Relaxed structures from a DFT study of the reaction Co(CO)3(NO) → Co(CO)2(NO)* + CO (neutral ligand's displacement) on hydroxylated monoclinic HfO2(-111), with 2.3 terminal OH and 2.3 bridging OH per nm²

They can include metastable forms and reference structures, such as a clean host or a free molecule. Learned potentials proposed many of the starting structures, and made any amorphous part.

A slab (C2CoH12Hf36NO81, net moment 2 μB), relaxed in r2SCAN+rVV10 with the first 45 atoms held:
133
Lattice="11.8704 0 0 -4.9449 11.0328 0 0 0 27.5" pbc="T T F"
H 5.751 0.775 6.004
H 0.148 4.439 6
H 6.411 8.122 6.001
O 6.536 0.742 6.556
O 0.933 4.409 6.553
O 7.196 8.091 6.554
H 7.313 2.317 6.789
H 1.708 5.995 6.787
H -3.897 9.674 6.787
O 7.827 3.063 7.194
O 2.221 6.74 7.193
O -3.384 10.418 7.194
O 10.59 0.437 7.717
O 4.985 4.115 7.717
O -0.62 7.793 7.717
O 4.18 0.523 7.891
O -1.425 4.201 7.891
O 4.84 7.878 7.891
O 1.743 1.992 8.309
Hf 9.5 2.307 8.263
O 8.008 5.67 8.308
Hf 3.895 5.984 8.263
O 2.403 9.348 8.307
Hf -1.71 9.662 8.263
Hf 6.26 0.164 8.485
O 8.253 0.694 8.528
Hf 3.756 2.563 8.468
Hf 0.655 3.841 8.484
O 2.648 4.372 8.528
Hf -1.849 6.241 8.467
Hf 6.92 7.519 8.484
O -2.957 8.05 8.527
Hf 4.416 9.918 8.467
Hf 0.508 0.409 8.787
Hf 6.774 4.087 8.787
Hf 1.168 7.764 8.787
O 5.817 2.115 9.188
O 0.213 5.793 9.187
O 6.478 9.47 9.187
O -0.555 2.245 9.378
O 5.71 5.923 9.378
O 0.105 9.6 9.378
O 8.502 3.201 9.728
O 2.897 6.879 9.728
O -2.708 10.556 9.728
O 3.697 2.766 10.438
O -1.904 6.445 10.435
O 4.359 10.122 10.434
O 6.611 0.148 10.787
O 1.01 3.826 10.789
O 7.275 7.506 10.788
O 0.203 0.299 10.936
O 6.472 3.978 10.941
O 0.865 7.652 10.939
Hf 5.485 1.981 11.306
Hf -0.112 5.653 11.297
Hf 6.152 9.334 11.297
Hf -0.271 2.279 11.536
Hf 6 5.956 11.546
Hf 0.394 9.631 11.548
O 4.226 0.411 11.621
O -1.382 4.092 11.617
O 4.885 7.769 11.616
O 9.622 1.682 11.671
O 4.023 5.357 11.678
O -1.583 9.037 11.678
Hf 8.509 3.495 11.753
Hf 2.908 7.17 11.751
Hf -2.695 10.848 11.752
Hf 8.358 0.119 11.982
Hf 2.765 3.792 11.997
Hf -2.848 7.474 11.986
O 2.429 9.149 12.349
O 1.759 1.793 12.351
O 8.039 5.474 12.355
O 7.233 1.949 12.507
O 1.636 5.623 12.508
O -3.969 9.312 12.504
O -1.053 6.685 12.847
O 5.207 10.364 12.844
O 4.549 3.001 12.862
O -0.295 2.527 13.572
O 5.992 6.22 13.574
O 0.377 9.876 13.585
O 8.797 3.523 13.922
O 3.199 7.203 13.917
O -2.397 10.896 13.933
O 2.426 3.644 14.099
O -3.176 7.34 14.085
O 3.077 11.01 14.079
Hf 1.429 1.681 14.485
Hf 7.737 5.364 14.509
Hf 2.139 9.025 14.503
O -0.012 5.061 14.73
O 6.26 8.752 14.729
O 5.569 1.389 14.762
Hf 7.579 1.92 14.804
Hf 1.985 5.6 14.806
Hf -1.108 6.883 14.811
Hf -3.617 9.285 14.809
Hf 5.147 10.568 14.808
Hf 4.504 3.239 14.854
O 0.233 0.096 14.992
Hf -1.272 3.47 15.04
O 6.508 3.776 14.988
Hf 5.012 7.155 15.035
O 0.905 7.439 15.004
Hf -0.587 10.793 15.061
O 9.656 1.566 15.394
O 4.06 5.262 15.386
O -1.543 8.915 15.411
O 3.209 1.65 15.621
O -2.341 5.339 15.571
O 3.929 9.016 15.567
O 0.408 2.709 16.081
O 6.687 6.397 16.088
O 1.113 10.04 16.087
H 0.912 3.455 16.505
H 7.197 7.135 16.511
H 1.627 10.781 16.502
O 7.313 1.327 16.727
O 1.698 4.987 16.721
O 7.956 8.712 16.73
H 8.088 1.304 17.294
H 2.441 4.979 17.331
H -3.152 8.692 17.314
Co 3.694 1.984 17.496
C 4.827 3.325 17.762
O 5.522 4.118 18.22
C 4.723 0.709 18.263
N 2.322 1.911 18.653
O 5.336 0.023 18.941
O 1.314 2.46 18.915

A slab (C2CoH12Hf36NO81), relaxed in r2SCAN+rVV10 with the first 45 atoms held:
133
Lattice="11.8704 0 0 -4.9449 11.0328 0 0 0 27.5" pbc="T T F"
H 5.751 0.775 6.004
H 0.148 4.439 6
H 6.411 8.122 6.001
O 6.536 0.742 6.556
O 0.933 4.409 6.553
O 7.196 8.091 6.554
H 7.313 2.317 6.789
H 1.708 5.995 6.787
H -3.897 9.674 6.787
O 7.827 3.063 7.194
O 2.221 6.74 7.193
O -3.384 10.418 7.194
O 10.59 0.437 7.717
O 4.985 4.115 7.717
O -0.62 7.793 7.717
O 4.18 0.523 7.891
O -1.425 4.201 7.891
O 4.84 7.878 7.891
O 1.743 1.992 8.309
Hf 9.5 2.307 8.263
O 8.008 5.67 8.308
Hf 3.895 5.984 8.263
O 2.403 9.348 8.307
Hf -1.71 9.662 8.263
Hf 6.26 0.164 8.485
O 8.253 0.694 8.528
Hf 3.756 2.563 8.468
Hf 0.655 3.841 8.484
O 2.648 4.372 8.528
Hf -1.849 6.241 8.467
Hf 6.92 7.519 8.484
O -2.957 8.05 8.527
Hf 4.416 9.918 8.467
Hf 0.508 0.409 8.787
Hf 6.774 4.087 8.787
Hf 1.168 7.764 8.787
O 5.817 2.115 9.188
O 0.213 5.793 9.187
O 6.478 9.47 9.187
O -0.555 2.245 9.378
O 5.71 5.923 9.378
O 0.105 9.6 9.378
O 8.502 3.201 9.728
O 2.897 6.879 9.728
O -2.708 10.556 9.728
O 3.696 2.76 10.436
O -1.907 6.444 10.434
O 4.361 10.12 10.435
O 6.611 0.148 10.788
O 1.006 3.825 10.785
O 7.274 7.506 10.79
O 0.204 0.298 10.936
O 6.47 3.975 10.937
O 0.864 7.654 10.94
Hf 5.492 1.976 11.297
Hf -0.115 5.655 11.295
Hf 6.153 9.334 11.298
Hf -0.273 2.276 11.538
Hf 5.998 5.954 11.546
O 4.227 0.413 11.628
O -1.382 4.09 11.621
O 4.888 7.768 11.62
Hf 0.393 9.632 11.562
O 9.621 1.68 11.671
O 4.021 5.358 11.67
O -1.584 9.038 11.681
Hf 8.508 3.492 11.753
Hf 2.907 7.172 11.75
Hf -2.693 10.849 11.753
Hf 8.359 0.116 11.986
Hf 2.757 3.798 11.982
Hf -2.85 7.474 11.988
O 2.436 9.148 12.35
O 1.76 1.792 12.351
O 8.035 5.469 12.353
O 7.231 1.948 12.508
O 1.633 5.626 12.5
O -3.966 9.315 12.508
O 4.559 3.017 12.847
O -1.057 6.683 12.842
O 5.211 10.363 12.846
O -0.295 2.518 13.574
O 5.982 6.202 13.578
O 0.383 9.875 13.595
O 8.793 3.519 13.923
O 3.202 7.192 13.917
O -2.398 10.909 13.951
O 2.427 3.651 14.073
O -3.194 7.326 14.08
O 3.084 11.011 14.081
Hf 1.432 1.683 14.489
Hf 7.737 5.36 14.51
Hf 2.131 9.024 14.506
O -0.01 5.052 14.722
O 6.263 8.745 14.735
O 5.569 1.394 14.766
Hf 7.583 1.915 14.812
Hf 4.509 3.24 14.807
Hf 1.983 5.596 14.8
Hf -1.11 6.879 14.806
Hf -3.611 9.28 14.811
Hf 5.15 10.562 14.811
O 0.234 0.094 15.002
Hf -1.273 3.469 15.037
O 6.509 3.771 15.011
Hf 5.01 7.149 15.037
O 0.907 7.43 15.005
Hf -0.597 10.806 15.091
O 9.656 1.566 15.404
O 4.057 5.246 15.408
O -1.54 8.886 15.352
O 3.237 1.716 15.6
O -2.341 5.333 15.572
O 3.932 9.01 15.565
O 0.408 2.719 16.085
O 6.685 6.391 16.096
O 1.132 10.043 16.08
H 0.927 3.48 16.475
H 7.201 7.135 16.506
H 1.628 10.788 16.511
O 7.301 1.322 16.733
O 1.693 4.97 16.717
O -3.89 8.698 16.732
H 8.07 1.311 17.31
H 2.466 4.931 17.286
H -3.12 8.657 17.307
Co 3.242 1.19 17.529
C -1.168 10.59 17.863
N 1.781 1.318 18.253
C 4.551 2.143 18.276
O -0.975 9.59 18.403
O 0.857 1.273 18.938
O 5.309 2.694 18.932

A slab (C2CoH12Hf36NO81, net moment 2 μB), relaxed in r2SCAN+rVV10 with the first 45 atoms held:
133
Lattice="11.8704 0 0 -4.9449 11.0328 0 0 0 27.5" pbc="T T F"
H 5.751 0.775 6.004
H 0.148 4.439 6
H 6.411 8.122 6.001
O 6.536 0.742 6.556
O 0.933 4.409 6.553
O 7.196 8.091 6.554
H 7.313 2.317 6.789
H 1.708 5.995 6.787
H -3.897 9.674 6.787
O 7.827 3.063 7.194
O 2.221 6.74 7.193
O -3.384 10.418 7.194
O 10.59 0.437 7.717
O 4.985 4.115 7.717
O -0.62 7.793 7.717
O 4.18 0.523 7.891
O -1.425 4.201 7.891
O 4.84 7.878 7.891
O 1.743 1.992 8.309
Hf 9.5 2.307 8.263
O 8.008 5.67 8.308
Hf 3.895 5.984 8.263
O 2.403 9.348 8.307
Hf -1.71 9.662 8.263
Hf 6.26 0.164 8.485
O 8.253 0.694 8.528
Hf 3.756 2.563 8.468
Hf 0.655 3.841 8.484
O 2.648 4.372 8.528
Hf -1.849 6.241 8.467
Hf 6.92 7.519 8.484
O -2.957 8.05 8.527
Hf 4.416 9.918 8.467
Hf 0.508 0.409 8.787
Hf 6.774 4.087 8.787
Hf 1.168 7.764 8.787
O 5.817 2.115 9.188
O 0.213 5.793 9.187
O 6.478 9.47 9.187
O -0.555 2.245 9.378
O 5.71 5.923 9.378
O 0.105 9.6 9.378
O 8.502 3.201 9.728
O 2.897 6.879 9.728
O -2.708 10.556 9.728
O 3.698 2.763 10.437
O -1.907 6.446 10.434
O 4.36 10.119 10.433
O 6.611 0.149 10.788
O 1.008 3.825 10.786
O 7.275 7.505 10.789
O 0.204 0.298 10.936
O 6.471 3.976 10.939
O 0.864 7.654 10.94
Hf 5.489 1.978 11.3
Hf -0.114 5.655 11.296
Hf 6.154 9.333 11.297
Hf -0.272 2.277 11.536
Hf 5.998 5.954 11.547
O 4.226 0.413 11.624
O -1.383 4.091 11.617
O 4.888 7.767 11.62
Hf 0.393 9.632 11.561
O 9.62 1.682 11.671
O 4.022 5.356 11.672
O -1.583 9.037 11.682
Hf 8.508 3.495 11.752
Hf 2.907 7.17 11.75
Hf -2.693 10.849 11.754
Hf 8.36 0.117 11.981
Hf 2.758 3.797 11.987
Hf -2.849 7.474 11.988
O 2.433 9.147 12.346
O 1.762 1.792 12.351
O 8.035 5.472 12.356
O 7.231 1.948 12.509
O 1.633 5.626 12.501
O -3.967 9.313 12.506
O -1.057 6.684 12.844
O 5.212 10.363 12.843
O 4.556 3.012 12.857
O -0.292 2.528 13.567
O 5.984 6.202 13.58
O 0.381 9.88 13.595
O 8.79 3.522 13.919
O 3.203 7.191 13.917
O -2.394 10.903 13.948
O 2.425 3.653 14.08
O -3.186 7.332 14.084
O 3.084 11.008 14.073
Hf 1.433 1.684 14.488
Hf 7.734 5.359 14.513
Hf 2.134 9.024 14.501
O -0.013 5.059 14.724
O 6.263 8.745 14.733
O 5.571 1.392 14.774
Hf 7.585 1.913 14.8
Hf 4.501 3.233 14.826
Hf 1.982 5.598 14.803
Hf -1.11 6.883 14.809
Hf -3.612 9.282 14.81
Hf 5.151 10.562 14.805
O 0.236 0.095 14.995
Hf -1.275 3.472 15.03
O 6.51 3.767 15.017
Hf 5.01 7.15 15.038
O 0.905 7.434 14.998
Hf -0.592 10.806 15.096
O 9.661 1.567 15.389
O 4.058 5.247 15.411
O -1.542 8.901 15.387
O 3.219 1.7 15.61
O -2.343 5.336 15.571
O 3.934 9.011 15.563
O 0.394 2.714 16.078
O 6.686 6.393 16.099
O 1.142 10.033 16.076
H 0.914 3.46 16.483
H 7.199 7.135 16.511
H 1.648 10.776 16.501
O 7.342 1.277 16.718
O 1.689 4.987 16.721
O -3.897 8.72 16.737
H 8.134 1.258 17.261
H 2.463 4.944 17.289
H -3.125 8.685 17.308
Co 3.603 1.563 17.626
C 5.037 2.63 17.921
C -0.992 10.843 17.867
N 2.071 2.073 18.279
O 5.83 3.288 18.418
O -0.892 9.884 18.499
O 1.431 2.219 19.246

A slab (C2CoH12Hf36NO81), relaxed in r2SCAN+rVV10 with the first 45 atoms held:
133
Lattice="11.8704 0 0 -4.9449 11.0328 0 0 0 27.5" pbc="T T F"
H 5.751 0.775 6.004
H 0.148 4.439 6
H 6.411 8.122 6.001
O 6.536 0.742 6.556
O 0.933 4.409 6.553
O 7.196 8.091 6.554
H 7.313 2.317 6.789
H 1.708 5.995 6.787
H -3.897 9.674 6.787
O 7.827 3.063 7.194
O 2.221 6.74 7.193
O -3.384 10.418 7.194
O 10.59 0.437 7.717
O 4.985 4.115 7.717
O -0.62 7.793 7.717
O 4.18 0.523 7.891
O -1.425 4.201 7.891
O 4.84 7.878 7.891
O 1.743 1.992 8.309
Hf 9.5 2.307 8.263
O 8.008 5.67 8.308
Hf 3.895 5.984 8.263
O 2.403 9.348 8.307
Hf -1.71 9.662 8.263
Hf 6.26 0.164 8.485
O 8.253 0.694 8.528
Hf 3.756 2.563 8.468
Hf 0.655 3.841 8.484
O 2.648 4.372 8.528
Hf -1.849 6.241 8.467
Hf 6.92 7.519 8.484
O -2.957 8.05 8.527
Hf 4.416 9.918 8.467
Hf 0.508 0.409 8.787
Hf 6.774 4.087 8.787
Hf 1.168 7.764 8.787
O 5.817 2.116 9.188
O 0.213 5.793 9.187
O 6.478 9.47 9.187
O -0.556 2.245 9.378
O 5.71 5.923 9.378
O 0.104 9.6 9.378
O 8.502 3.201 9.728
O 2.897 6.879 9.728
O -2.708 10.556 9.728
O 3.698 2.768 10.433
O -1.905 6.447 10.434
O 4.36 10.119 10.435
O 6.614 0.144 10.788
O 1.01 3.826 10.785
O 7.273 7.51 10.795
O 0.206 0.296 10.94
O 6.47 3.981 10.941
O 0.863 7.654 10.937
Hf 5.493 1.979 11.295
Hf -0.112 5.654 11.294
Hf 6.148 9.332 11.297
Hf -0.267 2.278 11.546
Hf 0.39 9.63 11.545
O 4.224 0.413 11.61
O -1.38 4.09 11.607
Hf 5.994 5.96 11.57
O 4.883 7.767 11.615
O 9.63 1.677 11.68
Hf 8.512 3.493 11.747
O 4.023 5.358 11.685
O -1.591 9.037 11.675
Hf -2.696 10.854 11.747
Hf 2.908 7.17 11.756
Hf 8.362 0.118 11.986
Hf 2.756 3.796 11.985
Hf -2.848 7.471 11.985
O 8.038 5.475 12.346
O 1.773 1.794 12.35
O 2.424 9.143 12.357
O 7.238 1.954 12.493
O 1.633 5.63 12.502
O -3.979 9.31 12.526
O 4.547 3.001 12.843
O -1.056 6.68 12.846
O 5.209 10.339 12.857
O -0.268 2.553 13.571
O 5.991 6.234 13.607
O 0.361 9.882 13.577
O 8.814 3.523 13.911
O 3.211 7.193 13.941
O -2.396 10.879 13.914
O 2.424 3.656 14.08
O -3.174 7.343 14.09
O 3.073 11.023 14.067
Hf 1.476 1.689 14.505
Hf 7.746 5.345 14.487
Hf 2.124 9.036 14.502
O 5.597 1.383 14.739
O -0.004 5.068 14.739
Hf 7.596 1.922 14.801
Hf 4.498 3.209 14.807
Hf 1.992 5.6 14.81
Hf -1.105 6.881 14.809
Hf -3.614 9.302 14.766
Hf 5.152 10.573 14.821
O 6.282 8.742 14.851
O 0.246 0.105 14.959
Hf -1.254 3.467 15.037
O 6.512 3.76 14.974
O 0.9 7.448 15
Hf -0.594 10.828 15.044
Hf 4.988 7.143 15.118
O 9.671 1.567 15.374
O 4.067 5.22 15.391
O -1.579 8.918 15.434
O 3.906 9.051 15.517
O 3.265 1.658 15.572
O -2.334 5.337 15.568
O 0.426 2.708 16.096
O 6.75 6.313 16.084
O 1.076 10.066 16.098
H 0.939 3.451 16.51
H 1.599 10.81 16.502
H 7.25 6.933 16.634
O 7.326 1.329 16.724
O 1.706 5.023 16.733
O -3.816 9.031 16.855
H 8.104 1.297 17.288
H 2.479 5.017 17.304
H -2.948 8.963 17.263
O 4.585 7.333 17.531
N 5.436 8.099 17.868
C 5.968 10.903 18.148
Co 6.545 9.235 18.167
O 10.4 0.887 18.293
C 7.45 9.292 19.699
O -3.954 9.299 20.742

A slab (C2CoH12Hf36NO81, net moment 2 μB), relaxed in r2SCAN+rVV10 with the first 45 atoms held:
133
Lattice="11.8704 0 0 -4.9449 11.0328 0 0 0 27.5" pbc="T T F"
H 5.751 0.775 6.004
H 0.148 4.439 6
H 6.411 8.122 6.001
O 6.536 0.742 6.556
O 0.933 4.409 6.553
O 7.196 8.091 6.554
H 7.313 2.317 6.789
H 1.708 5.995 6.787
H -3.897 9.674 6.787
O 7.827 3.063 7.194
O 2.221 6.74 7.193
O -3.384 10.418 7.194
O 10.59 0.437 7.717
O 4.985 4.115 7.717
O -0.62 7.793 7.717
O 4.18 0.523 7.891
O -1.425 4.201 7.891
O 4.84 7.878 7.891
O 1.743 1.992 8.309
Hf 9.5 2.307 8.263
O 8.008 5.67 8.308
Hf 3.895 5.984 8.263
O 2.403 9.348 8.307
Hf -1.71 9.662 8.263
Hf 6.26 0.164 8.485
O 8.253 0.694 8.528
Hf 3.756 2.563 8.468
Hf 0.655 3.841 8.484
O 2.648 4.372 8.528
Hf -1.849 6.241 8.467
Hf 6.92 7.519 8.484
O -2.957 8.05 8.527
Hf 4.416 9.918 8.467
Hf 0.508 0.409 8.787
Hf 6.774 4.087 8.787
Hf 1.168 7.764 8.787
O 5.817 2.116 9.188
O 0.213 5.793 9.187
O 6.478 9.47 9.187
O -0.556 2.245 9.378
O 5.71 5.923 9.378
O 0.104 9.6 9.378
O 8.502 3.201 9.728
O 2.897 6.879 9.728
O -2.708 10.556 9.728
O 3.697 2.768 10.434
O -1.904 6.444 10.434
O 4.359 10.116 10.435
O 6.612 0.144 10.788
O 1.01 3.825 10.785
O 7.273 7.511 10.796
O 0.207 0.296 10.94
O 6.469 3.982 10.941
O 0.863 7.653 10.938
Hf 5.492 1.981 11.295
Hf -0.11 5.653 11.294
Hf 6.146 9.332 11.296
Hf -0.267 2.277 11.546
Hf 0.389 9.629 11.544
O 4.223 0.413 11.61
O -1.378 4.089 11.613
Hf 5.994 5.96 11.577
O 4.884 7.767 11.62
O 9.629 1.677 11.674
Hf 8.512 3.493 11.746
O 4.023 5.358 11.686
O -1.594 9.037 11.673
Hf -2.696 10.855 11.746
Hf 2.91 7.169 11.758
Hf 8.361 0.12 11.983
Hf 2.756 3.796 11.986
Hf -2.848 7.468 11.982
O 8.043 5.473 12.343
O 1.772 1.793 12.352
O 2.423 9.144 12.357
O 7.237 1.956 12.491
O 1.634 5.63 12.502
O -3.981 9.309 12.53
O 4.546 3.001 12.844
O -1.054 6.682 12.843
O 5.214 10.347 12.854
O -0.275 2.536 13.575
O 5.994 6.225 13.611
O 0.355 9.878 13.577
O 8.814 3.516 13.912
O 3.208 7.194 13.948
O -2.402 10.878 13.912
O 2.42 3.653 14.081
O -3.172 7.34 14.085
O 3.072 11.03 14.061
Hf 1.474 1.687 14.508
Hf 7.742 5.342 14.485
Hf 2.121 9.035 14.499
O 5.594 1.38 14.736
O -0.004 5.064 14.731
Hf 7.592 1.921 14.803
Hf 4.495 3.209 14.808
Hf 1.994 5.599 14.81
Hf -1.104 6.878 14.806
Hf -3.619 9.295 14.751
Hf 5.149 10.578 14.816
O 6.273 8.746 14.851
O 0.252 0.098 14.991
Hf -1.256 3.466 15.038
O 6.51 3.757 14.978
O 0.896 7.447 15.002
Hf -0.597 10.827 15.042
Hf 4.99 7.146 15.14
O 9.667 1.566 15.393
O 4.065 5.215 15.393
O -1.592 8.921 15.44
O 3.9 9.07 15.504
O 3.262 1.656 15.574
O -2.33 5.335 15.565
O 0.423 2.709 16.101
O 6.774 6.316 16.078
O 1.07 10.065 16.097
H 0.937 3.455 16.509
H 1.592 10.808 16.502
H 7.274 6.968 16.591
O 7.312 1.328 16.726
O 1.699 5.024 16.733
O -3.848 8.901 16.843
H -2.962 8.837 17.217
H 8.087 1.303 17.294
H 2.47 5.028 17.307
O 4.658 7.384 17.413
N 5.181 8.324 17.98
Co 6.628 9.323 18.216
C 5.882 10.959 18.282
O 10.317 0.937 18.446
C 7.558 9.338 19.75
O -3.847 9.396 20.792

A slab (C2CoH12Hf36NO81), relaxed in r2SCAN+rVV10 with the first 45 atoms held:
133
Lattice="11.8704 0 0 -4.9449 11.0328 0 0 0 27.5" pbc="T T F"
H 5.751 0.775 6.004
H 0.148 4.439 6
H 6.411 8.122 6.001
O 6.536 0.742 6.556
O 0.933 4.409 6.553
O 7.196 8.091 6.554
H 7.313 2.317 6.789
H 1.708 5.995 6.787
H -3.897 9.674 6.787
O 7.827 3.063 7.194
O 2.221 6.74 7.193
O -3.384 10.418 7.194
O 10.59 0.437 7.717
O 4.985 4.115 7.717
O -0.62 7.793 7.717
O 4.18 0.523 7.891
O -1.425 4.201 7.891
O 4.84 7.878 7.891
O 1.743 1.992 8.309
Hf 9.5 2.307 8.263
O 8.008 5.67 8.308
Hf 3.895 5.984 8.263
O 2.403 9.348 8.307
Hf -1.71 9.662 8.263
Hf 6.26 0.164 8.485
O 8.253 0.694 8.528
Hf 3.756 2.563 8.468
Hf 0.655 3.841 8.484
O 2.648 4.372 8.528
Hf -1.849 6.241 8.467
Hf 6.92 7.519 8.484
O -2.957 8.05 8.527
Hf 4.416 9.918 8.467
Hf 0.508 0.409 8.787
Hf 6.774 4.087 8.787
Hf 1.168 7.764 8.787
O 5.817 2.116 9.188
O 0.213 5.793 9.187
O 6.478 9.47 9.187
O -0.556 2.245 9.378
O 5.71 5.923 9.378
O 0.104 9.6 9.378
O 8.502 3.201 9.728
O 2.897 6.879 9.728
O -2.708 10.556 9.728
O 3.696 2.762 10.437
O -1.907 6.445 10.434
O 4.36 10.119 10.434
O 6.61 0.148 10.788
O 1.007 3.826 10.786
O 7.275 7.504 10.79
O 0.203 0.298 10.936
O 6.472 3.977 10.939
O 0.864 7.654 10.939
Hf 5.489 1.978 11.301
Hf -0.115 5.655 11.296
Hf 6.153 9.333 11.297
Hf -0.273 2.277 11.536
Hf 5.999 5.954 11.547
O 4.227 0.412 11.627
O -1.383 4.091 11.617
O 4.888 7.768 11.62
Hf 0.393 9.631 11.555
O 9.621 1.681 11.67
O 4.022 5.358 11.671
Hf 2.908 7.171 11.749
O -1.583 9.037 11.679
Hf 8.508 3.494 11.752
Hf -2.694 10.847 11.753
Hf 8.359 0.117 11.983
Hf 2.759 3.797 11.987
Hf -2.849 7.473 11.989
O 2.433 9.147 12.347
O 1.759 1.791 12.35
O 8.037 5.471 12.357
O 7.233 1.948 12.507
O 1.633 5.627 12.501
O -3.968 9.312 12.506
O -1.056 6.684 12.846
O 5.21 10.363 12.844
O 4.556 3.015 12.856
O -0.298 2.528 13.57
O 5.985 6.204 13.579
O 0.38 9.87 13.591
O 8.793 3.52 13.922
O 3.203 7.192 13.917
O -2.397 10.897 13.943
O 2.423 3.654 14.078
O -3.183 7.334 14.086
O 3.083 11.007 14.077
Hf 1.426 1.682 14.482
Hf 7.735 5.358 14.513
Hf 2.138 9.021 14.503
O -0.013 5.058 14.729
O 6.262 8.745 14.732
O 5.571 1.387 14.754
Hf 7.58 1.914 14.807
Hf 4.502 3.234 14.828
Hf 1.983 5.598 14.801
Hf -1.109 6.881 14.811
Hf -3.614 9.282 14.812
Hf 5.149 10.562 14.808
O 0.233 0.093 14.996
Hf -1.276 3.469 15.039
O 6.509 3.767 15.012
Hf 5.011 7.148 15.039
O 0.906 7.434 15.001
Hf -0.586 10.794 15.077
O 9.658 1.565 15.397
O 4.058 5.248 15.406
O -1.542 8.903 15.4
O 3.215 1.696 15.579
O -2.343 5.335 15.573
O 3.933 9.01 15.566
O 0.409 2.714 16.083
O 6.686 6.392 16.097
O 1.131 10.032 16.078
H 0.922 3.475 16.475
H 7.199 7.133 16.512
H 1.629 10.778 16.506
O 7.318 1.3 16.725
O 1.694 4.979 16.719
O -3.905 8.713 16.736
H 8.098 1.285 17.286
H 2.466 4.947 17.291
H -3.136 8.683 17.311
Co 3.65 1.505 17.508
C 4.871 2.724 17.944
N -0.935 11.009 17.964
C 2.254 2.071 18.436
O 5.612 3.432 18.457
O -0.759 10.032 18.569
O 1.432 2.395 19.161

A slab (C2CoH12Hf36NO81, net moment 2 μB), relaxed in r2SCAN+rVV10 with the first 45 atoms held:
133
Lattice="11.8704 0 0 -4.9449 11.0328 0 0 0 27.5" pbc="T T F"
H 5.751 0.775 6.004
H 0.148 4.439 6
H 6.411 8.122 6.001
O 6.536 0.742 6.556
O 0.933 4.409 6.553
O 7.196 8.091 6.554
H 7.313 2.317 6.789
H 1.708 5.995 6.787
H -3.897 9.674 6.787
O 7.827 3.063 7.194
O 2.221 6.74 7.193
O -3.384 10.418 7.194
O 10.59 0.437 7.717
O 4.985 4.115 7.717
O -0.62 7.793 7.717
O 4.18 0.523 7.891
O -1.425 4.201 7.891
O 4.84 7.878 7.891
O 1.743 1.992 8.309
Hf 9.5 2.307 8.263
O 8.008 5.67 8.308
Hf 3.895 5.984 8.263
O 2.403 9.348 8.307
Hf -1.71 9.662 8.263
Hf 6.26 0.164 8.485
O 8.253 0.694 8.528
Hf 3.756 2.563 8.468
Hf 0.655 3.841 8.484
O 2.648 4.372 8.528
Hf -1.849 6.241 8.467
Hf 6.92 7.519 8.484
O -2.957 8.05 8.527
Hf 4.416 9.918 8.467
Hf 0.508 0.409 8.787
Hf 6.774 4.087 8.787
Hf 1.168 7.764 8.787
O 5.817 2.116 9.188
O 0.213 5.793 9.187
O 6.478 9.47 9.187
O -0.556 2.245 9.378
O 5.71 5.923 9.378
O 0.104 9.6 9.378
O 8.502 3.201 9.728
O 2.897 6.879 9.728
O -2.708 10.556 9.728
O 3.693 2.752 10.434
O -1.908 6.444 10.433
O 4.363 10.121 10.434
O 6.61 0.146 10.789
O 1.003 3.824 10.783
O 7.276 7.508 10.793
O 0.204 0.297 10.934
O 6.469 3.973 10.937
O 0.864 7.656 10.941
Hf 5.492 1.974 11.295
Hf -0.116 5.654 11.293
Hf 6.154 9.336 11.298
Hf -0.277 2.274 11.536
Hf 5.999 5.954 11.545
O 4.23 0.411 11.636
O -1.385 4.088 11.62
O 4.89 7.768 11.62
Hf 0.394 9.63 11.573
O 9.618 1.679 11.67
O 4.021 5.358 11.664
Hf 2.908 7.174 11.748
O -1.583 9.038 11.686
Hf 8.505 3.489 11.754
Hf -2.689 10.85 11.753
Hf 8.357 0.115 11.987
Hf 2.755 3.802 11.972
Hf -2.849 7.473 11.988
O 1.755 1.791 12.349
O 2.443 9.149 12.345
O 8.035 5.465 12.35
O 7.225 1.945 12.513
O 1.631 5.631 12.493
O -3.959 9.323 12.511
O 4.558 3.017 12.839
O -1.06 6.676 12.84
O 5.211 10.365 12.846
O -0.302 2.516 13.576
O 5.978 6.194 13.576
O 0.388 9.851 13.608
O 8.787 3.512 13.925
O 3.205 7.187 13.913
O -2.385 10.932 13.98
O 2.422 3.663 14.054
O -3.203 7.316 14.075
O 3.082 11.011 14.083
Hf 1.424 1.693 14.48
Hf 7.737 5.358 14.506
Hf 2.135 9.015 14.502
O -0.01 5.039 14.724
O 6.268 8.744 14.725
O 5.541 1.396 14.802
Hf 7.569 1.908 14.82
Hf 4.508 3.26 14.795
Hf 1.98 5.595 14.797
Hf -1.111 6.867 14.802
Hf -3.607 9.279 14.805
Hf 5.152 10.562 14.809
O 0.236 0.097 14.997
Hf -1.283 3.461 15.043
O 6.505 3.771 15.006
Hf 5.013 7.153 15.034
O 0.908 7.419 15.005
Hf -0.594 10.778 15.132
O -1.545 8.857 15.324
O 9.649 1.563 15.41
O 4.055 5.251 15.41
O 3.199 1.797 15.639
O -2.344 5.324 15.573
O 3.942 9.006 15.562
O 0.402 2.709 16.1
O 6.687 6.392 16.095
O 1.169 10.022 16.078
H 0.917 3.477 16.48
H 7.203 7.132 16.507
H 1.651 10.759 16.53
O 7.298 1.339 16.748
O 1.699 4.953 16.715
O -3.888 8.719 16.728
H 8.074 1.331 17.316
H 2.477 4.93 17.279
H -3.122 8.7 17.311
N -1.266 10.85 17.397
Co 3.241 1.637 17.556
O -1.133 9.99 18.221
C 4.63 2.347 18.433
C 2.061 1.698 18.934
O 5.453 2.827 19.064
O 1.363 1.679 19.835
